DFT results

compound  space group  system  theory  remark  result
AsCaMg$_2$P  P3m1, trigonal  neutral calcium interstitial (Ca$_{i}$), supercell of 30 atoms  DD-RSH-CAM  doubtful  net spin moment of the cell 0.500 μB; largest spin moment on one atom 0.018 μB
Cs3PoSe  P-6  neutral Se-on-Po antisite (site 2 of 2), 30-atom cell, from the pure elements  revTPSS  doubtful: it includes the strain energy of another functional's geometry  formation energy -0.40 eV
CsS$_2$Sc  R3m, rhombohedral  phosphorus at the sulfur position (PS) (site 2 of 2), substitution level 1/14  DFT-r2SCAN  -  net spin moment of the cell 1 μB; largest spin moment on one atom 0.493 μB
Cs2ThCl6  P-3m1  neutral Cl interstitial, 27-atom cell  r2SCAN+rVV10  -  net spin moment of the cell 1 μB; largest spin moment on one atom 0.350 μB
iron(III) oxide  R-3c, rhombohedral  copper at the iron position (CuFe), substitution level 1/16  DFT-r2SCAN  doubtful  spin polarisation near the Fermi level 11.98 %; net spin moment of the cell 73 μB; largest spin moment on one atom 4.074 μB
AgCo$_6$Cu  C2/m, monoclinic  iridium at the cobalt position (IrCo) (next to 2 Ag, 8 Co and 2 Cu), substitution level 1/24  DFT-r2SCAN  -  density of states within about 0.4 eV of the Fermi level 0.829 states/eV per atom; spin polarisation near the Fermi level -69.16 %; net spin moment of the cell 43.84 μB; largest spin moment on one atom 1.946 μB
Al4AsSb3  I-42m  neutral As vacancy, 32-atom cell, from the pure elements  DFT (LDA)  doubtful: it includes the strain energy of another functional's geometry  formation energy 3.91 eV
ordered Cd$_{0.4}$Zn$_{0.6}$S  C2, monoclinic  (100)-oriented surface, 17.6 Å thin film  r2SCAN+SOC  doubtful: it includes the strain energy of another functional's geometry  surface energy 0.92 J/m2
KLiMgO$_2$  C2/m, monoclinic  cadmium at the lithium position (CdLi), substitution level 1/6  DFT-HSE06  -  calculated widest gap near the Fermi level 3.595 eV; calculated gap between filled and empty levels 0.000 eV
PSi$_3$Te$_4$Y$_8$  R-3m, rhombohedral  gadolinium at the yttrium position (GdY) (next to 3 Si and 3 Te), substitution level 1/16  DFT-HSE06  -  net spin moment of the cell 7.028 μB; largest spin moment on one atom 7.090 μB
Mg2Au9  C2/m  (001) surface, 18.7 Å film  WC  doubtful: it includes the strain energy of another functional's geometry  surface energy 1.51 J/m2
ordered Hg$_{0.5}$Zn$_{0.5}$S  I-42d, tetragonal  -  DFT-r2SCAN  -  elastic constant C44 33.87 GPa; Poisson's ratio (Hill average) 0.344; longitudinal speed of sound in a polycrystal 4.054 km/s; transverse speed of sound in a polycrystal 1.976 km/s; elastic Debye temperature 234.0 K